Simulation summary

According to r2SCAN meta-GGA, Ag3BiO3 in I4_1 has a gap slope with pressure of 0.1 meV/GPa, a calculated gap slope with log volume of -0.01 eV, a calculated least direct gap slope with log volume of -0.25 eV and a hydrostatic bulk modulus of 63.1 GPa. According to r2SCAN meta-GGA, IrMnSiTi in F-43m has a gap slope with pressure of -5.5 meV/GPa, a calculated gap slope with log volume of 1.43 eV, a calculated least direct gap slope with log volume of 1.75 eV and a hydrostatic bulk modulus of 258 GPa. At the r²SCAN+U level, SrYCr2O8 in F222 shows a gap slope with pressure of 2.9 meV/GPa, a calculated gap slope with log volume of -0.31 eV, a calculated least direct gap slope with log volume of 0.03 eV, a log moment slope with log volume of 0.22 and a hydrostatic bulk modulus of 106 GPa. At the r2SCAN meta-GGA level, Cu2O6TeZn in C2/c shows a gap slope with pressure of 11.6 meV/GPa, a calculated gap slope with log volume of -1.53 eV, a calculated least direct gap slope with log volume of -1.71 eV, a log moment slope with log volume of -0.01 and a hydrostatic bulk modulus of 132 GPa. At the r2SCAN meta-GGA level, Mo2O7Rb2 in Ama2 shows a gap slope with pressure of 35.4 meV/GPa, a calculated gap slope with log volume of -0.99 eV, a calculated least direct gap slope with log volume of -0.91 eV and a hydrostatic bulk modulus of 28.0 GPa. At the r²SCAN+rVV10 level, CsErCdTe3 in Cmcm (remark: 4f levels left out) shows a gap slope with pressure of -93.5 meV/GPa, a calculated gap slope with log volume of 1.99 eV, a calculated least direct gap slope with log volume of 0.93 eV and a hydrostatic bulk modulus of 21.2 GPa. According to r²SCAN+U, B2InNiO6 in P-1 has a gap slope with pressure of 23.7 meV/GPa, a calculated gap slope with log volume of -3.71 eV, a calculated least direct gap slope with log volume of -2.96 eV, a log moment slope with log volume of 2.27 and a hydrostatic bulk modulus of 157 GPa. At the r²SCAN+rVV10 level, SiTe in C2 shows a gap slope with pressure of 41.9 meV/GPa, a calculated gap slope with log volume of -0.81 eV, a calculated least direct gap slope with log volume of -1.17 eV and a hydrostatic bulk modulus of 19.2 GPa. According to r²SCAN+rVV10, TlCu(SO4)(OH) in P21/m has a gap slope with pressure of 3.9 meV/GPa, a calculated gap slope with log volume of -0.17 eV, a calculated least direct gap slope with log volume of -0.15 eV, a log moment slope with log volume of 0.05 and a hydrostatic bulk modulus of 43.1 GPa. At the r²SCAN+U level, MnNbO8Ti2 in Cmmm shows a gap slope with pressure of -15.4 meV/GPa, a calculated gap slope with log volume of 3.10 eV, a calculated least direct gap slope with log volume of 2.81 eV, a log moment slope with log volume of 0.35 and a hydrostatic bulk modulus of 202 GPa. According to r2SCAN meta-GGA, Ca3O8Ta2 in C2/c has a gap slope with pressure of 4.5 meV/GPa, a calculated gap slope with log volume of -0.49 eV, a calculated least direct gap slope with log volume of -0.55 eV and a hydrostatic bulk modulus of 109 GPa. According to r²SCAN+rVV10, C14H9ClN2O2S in P-1 has a gap slope with pressure of -104 meV/GPa, a calculated gap slope with log volume of 1.31 eV, a calculated least direct gap slope with log volume of 1.29 eV and a hydrostatic bulk modulus of 12.6 GPa.